Calculated properties

HISS run on PtAuGa2 (space group #164), point defect Si_Ga, doped with 16.7% silicon finished: density of states within about 0.4 eV of the Fermi level = 0.321 states/eV per atom
HISS run on Hf3Ir3Co3AlIn2 (space group #44) finished: volume = 15.9 Å³ per atom
HSE06 run on TiTaMoRh (space group #216), (110) slab, 6.6 Å thick finished: density of states within about 0.2 eV of the Fermi level = 0.552 states/eV per atom
r2SCAN run on V3RhAu (space group #107), point defect Mn_Rh, 1 of 5 replaced (remark: doubtful) finished: lattice constant a = 3.034 Å, lattice constant c = 15.45 Å, mean distance from the doped site to its 13 nearest neighbours = 2.816 Å, change in volume per atom = 0.156 %
r2SCAN run on LaNiRuGe2 (space group #119), (100) slab, 12.2 Å thick finished: surface energy = 1.46 J/m²
rev-vdW-DF2 run on ScIn2Se4 (space group R-3m), sheet, 1 layer finished: work function = 4.29 eV
SevenNet-0 (machine-learned potential) run on Sc4InSnC2 (space group #187), (11-20) slab, 8.3 Å thick finished: surface energy = 1.17 J/m²
r2SCAN run on C38-type MnAlGe, point defect Pb_Ge, 1 of 8 replaced finished: density of states within about 0.4 eV of the Fermi level = 0.384 states/eV per atom, spin polarisation near the Fermi level = 20.54 %, net spin moment of the cell = 19.48 μB, largest spin moment on one atom = 2.849 μB
HSE06 run on Mg3YCu3 (space group #176), (0001) slab, 6.5 Å thick (remark: doubtful: it includes the strain energy of another functional's geometry) finished: surface energy = 1.02 J/m²
r2SCAN run on KAgHfS3 (space group #63) (remark: doubtful) finished: hole mass (harmonic mean over directions) = 0.626 m_e
HSE12s run on Sc2S2Se (space group Immm), (100) surface, 14.9 Å film finished: electron affinity = 3.58 eV
r2SCAN+SOC run on RbWCl6 (space group #166), (11-20) slab, 14.2 Å thick finished: calculated band gap = 0.00 eV